Simulation summary

Compound  Space group  Case  Functional  Result
monoclinic Pt₇PdGe₃Si₅  Pm  -  rev-vdW-DF2  density of states N(E) averaged over approximately EF ± 0.4 eV 0.269 states/eV per atom
monoclinic intermetallic Ag₅Al₇  Pm  -  r2SCAN  density of states N(E) averaged over approximately EF ± 0.4 eV 0.259 states/eV per atom
trigonal molybdenum hemicarbide  P3̄1m  Ge atom occupying a C lattice site (GeC) (site 2 of 2), 1/9 substitution  PBEsol  density of states N(E) averaged over approximately EF ± 0.4 eV 0.654 states/eV per atom
tetragonal gold silver gallium antimonide (Au₇AgGa₂Sb₂)  I4/mmm  neutral missing Au atom (VAu) (6-fold site), simulation box of 24 atoms  HSE06  density of states N(E) averaged over approximately EF ± 0.4 eV 0.351 states/eV per atom
TiTa  P4/mmm  -  HISS  density of states N(E) averaged over approximately EF ± 0.4 eV 1.305 states/eV per atom
Ba4Mg2RhCu  P-6m2  -  LDA  density of states N(E) averaged over approximately EF ± 0.4 eV 0.872 states/eV per atom
tetragonal intermetallic Ca₂Pt₄Zn₃Ga  P4̄m2  -  r²SCAN+SOC  density of states N(E) averaged over approximately EF ± 0.4 eV 0.317 states/eV per atom
trigonal intermetallic IrRh₆Co₇  P3m1  Cu atom occupying a Co lattice site (CuCo) (site 7 of 7), doped with 14.3% copper  HISS  density of states N(E) averaged over approximately EF ± 0.4 eV 0.347 states/eV per atom; spin polarization ratio near the Fermi energy -24.22 %; total magnetic moment per cell 20.32 μB; maximum spin magnetic moment on a single atom 2.466 μB